DFT results

formula, space group, system, method, result
Na3Ag2AuF6, C2/m, -1.6% biaxial strain in the (001) plane, rev-vdW-DF2, "E_strain 1.759 meV atom⁻¹; average in-plane normal stress (+ tensile, − compressive) -0.858 GPa"
zinc-blende gallium(III) antimonide, -, "[110], [001] shear strain component = +1.5%", PET-OMat-S (machine-learned potential), E_strain 0.828 meV atom⁻¹; τ 0.579 GPa
orthorhombic silicon dioxide, #72, uniaxial strain ε = -1.2% along [100], PBEsol, E_strain 0.217 meV atom⁻¹; uniaxial stress (tension positive) -0.447 GPa
monoclinic Ga2Al4PNAs4, #8, "[001], [010] shear strain component = +3%", PBEsol, E_strain 2.798 meV atom⁻¹; τ 1.503 GPa
orthorhombic ordered Mg0.5Zn0.5S0.25Te0.75, #25, uniaxial strain ε = +3% along [100], LDA, E_strain 3.985 meV atom⁻¹; uniaxial stress (tension positive) 1.530 GPa
hexagonal RbBrF2, #194, ε_biax = -2% in the (0001) plane, SevenNet-0 (machine-learned potential), "E_strain 1.292 meV atom⁻¹; average in-plane normal stress (+ tensile, − compressive) -0.360 GPa"
CsAlS2, C2/c, +2.4% uniaxial strain along [010], r2SCAN, E_strain 1.011 meV atom⁻¹; uniaxial stress (tension positive) 0.427 GPa
rock-salt BaTe, Fm-3m, +3% biaxial strain in the (110) plane, LAK, "E_strain 13.74 meV atom⁻¹; average in-plane normal stress (+ tensile, − compressive) 1.574 GPa"